Calculated properties

compound & symmetry & theory & result \\
\hline
orthorhombic Ba2LaCu3O7 & - & r2SCAN meta-GGA & net magnetic moment 0.0 μB/atom \\
C18H16S2 & P-1, No. 2 & r2SCAN+rVV10 shifted to the HSE06 gap & calculated onset above band gap 0.02 eV; onset of direct absorption at 10 per μm 2.62 eV; direct absorption at 589 nm 0.00 per μm; efficiency of an ideal solar cell 0.5 μm thick by direct absorption 13.1 % \\
ScZrRuRh & F-43m, No. 216 & r2SCAN meta-GGA & states at the Fermi level per eV per atom of its element (Sc 3d) 0.20; states at the Fermi level per eV per atom of its element (Zr 4d) 0.35; states at the Fermi level per eV per atom of its element (Ru 4d) 0.27; states at the Fermi level per eV per atom of its element (Rh 4d) 0.30 \\
Ca2Pd3CuAs4 & P-4m2, No. 115 & r2SCAN meta-GGA & shear modulus 22.4 GPa; Young's modulus 62.3 GPa; Poisson ratio 0.39; density 6.73 g/cm³; hydrostatic bulk modulus 95.9 GPa; universal anisotropy index 0.18 \\